Calculated properties

Crystal	Functional	Remark	Transition-state enthalpy at 298 K (relative to the separated reactants, singlet path, step 1 of 2) [kJ/mol]
insertion RhH(CO)$_{4}$(g) + SiH$_{2}$(g) → Rh(SiH$_{3}$)(CO)$_{4}$(g)	ωB97M-V//ωB97X-D3(BJ)	this method missed its lab check on activation energies; a lower saddle may exist	-36.8